Calculated properties

Q: What does HSE06 give for BaPb2SnTe4 (P4/mmm) (remark: without LO-TO splitting)?
A: The top zone-centre optical mode is 139 cm⁻¹.

Q: What does r2SCAN give for Sr4Zr3PbO12 (Im-3m) (on the lattice of Ba4Zr3PbO12) (remark: without LO-TO splitting)?
A: The top zone-centre optical mode is 767 cm⁻¹.

Task: estimate the PET-OMat-S (machine-learned potential) result for L12 Mn3Pt (under uniaxial strain of +1.2% in the [110] direction) (remark: doubtful: the cells may differ in a second way, such as a distortion that only some of them made, so their differences needn't come from the stated change; without LO-TO splitting).
Answer: top zone-centre optical mode 232 cm⁻¹

Task: estimate the r²SCAN+rVV10 result for Ti3S2Se4 (P-3m1) (fixed Ge3S2Se4 cell) (remark: without LO-TO splitting).
Answer: top zone-centre optical mode 359 cm⁻¹

Task: estimate the Stillinger-Weber (force field) result for Cd4Zn2SeS3Te2 (C2) ((001)-plane biaxial strain: -4.5%) (remark: without LO-TO splitting).
Answer: top zone-centre optical mode 439 cm⁻¹

Q: What does PBEsol give for Cu2B2S3Se (C2) (+2% biaxial strain in the (001) plane, other dimensions held) (remark: without LO-TO splitting)?
A: The top zone-centre optical mode is 614 cm⁻¹.

Q: What does r2SCAN give for LaAgTe (P4/nmm) (remark: without LO-TO splitting)?
A: The top zone-centre optical mode is 139 cm⁻¹.

Task: estimate the PET-OMat-S (machine-learned potential) result for LaZn5P (P4/mmm) (remark: without LO-TO splitting).
Answer: top zone-centre optical mode 189 cm⁻¹

Q: What does PET-OMAD-S (machine-learned potential) give for PtAu4 (I4/m) ((100)-plane biaxial strain: +1.5%) (remark: without LO-TO splitting)?
A: The top zone-centre optical mode is 141 cm⁻¹.

Task: estimate the PBEsol result for NaScAg2Cl6 (R3) ((0001)-plane biaxial strain: +1.5%) (remark: without LO-TO splitting).
Answer: top zone-centre optical mode 279 cm⁻¹

Q: What does PET-OMAD-S+D3(BJ) (machine-learned potential) give for Ba2AlTaO6 (Fm-3m) (remark: without LO-TO splitting)?
A: The top zone-centre optical mode is 791 cm⁻¹.

Q: What does PBEsol give for Ge3Si2 (R-3m) (remark: without LO-TO splitting)?
A: The top zone-centre optical mode is 473 cm⁻¹.

Task: estimate the PBEsol result for TaV2 (Cmcm) (remark: without LO-TO splitting).
Answer: top zone-centre optical mode 255 cm⁻¹

Q: What does PET-OMAD-S (machine-learned potential) give for half-Heusler TaCoSn (F-43m) (remark: without LO-TO splitting)?
A: The top zone-centre optical mode is 257 cm⁻¹.

Task: estimate the PET-MAD-S 1.6 (machine-learned potential) result for Lu4S4TeSe (C2/m) (fixed Y4S4TeSe cell) (remark: without LO-TO splitting).
Answer: top zone-centre optical mode 304 cm⁻¹

Task: estimate the rVV10 result for Pt3SeS3Te2 (P3m1) (remark: without LO-TO splitting).
Answer: top zone-centre optical mode 284 cm⁻¹